Calculated properties

At the r²SCAN level, Y6Ir2In (Immm) shows a volume of 26 Å³ per atom. At the r²SCAN level, Li₂AgSn (No. 225) shows a states at the Fermi level per eV per atom of its element (Ag 4d) of 0.065, a states at the Fermi level per eV per atom of its element (Sn 5s) of 0.038 and a states at the Fermi level per eV per atom of its element (Sn 5p) of 0.78.